Calculated properties

Formula; Symmetry; Theory; Result; lab value
AgAl3As2Te2; P-4m2; r2SCAN+rVV10; "minimum directional electron effective mass 0.28 mₑ; maximum directional electron effective mass 11.03 mₑ; vertical energy gap from the conduction band edge to the next band up 0.47 eV; minimum CB to CB+1 separation ΔE_min around the CBM 0.19 eV; energy separation between the CBM and the opposite-spin conduction band edge 0.00 eV; hole effective mass in the lightest direction 0.48 mₑ"; -
RhBr3 (rhodium tribromide); Pnma; r2SCAN+U+rVV10; formation energy per atom -0.51 eV atom⁻¹; RhBr3 (C2/m): formation enthalpy = -50.4 kcal/mol (298 K)